Calculations on LaZrBiO6 (No. 149) with PBEsol yield a C33 of 128.6 GPa, a C44 of 54.13 GPa, a Poisson's ratio from the Hill-averaged bulk and shear moduli of 0.330, a longitudinal sound velocity vl (polycrystalline) of 5.301 km s⁻¹, a transverse acoustic velocity vT in polycrystalline form of 2.668 km s⁻¹ and a Debye temperature from elastic constants of 360.7 K. With PBEsol, we obtain for Ti2RhAl3 (P3m1) a C33 of 270.6 GPa, a C44 of 44.59 GPa, a Poisson's ratio from the Hill-averaged bulk and shear moduli of 0.333, a longitudinal sound velocity vl (polycrystalline) of 5.984 km s⁻¹, a transverse acoustic velocity vT in polycrystalline form of 2.993 km s⁻¹ and a Debye temperature from elastic constants of 399.7 K.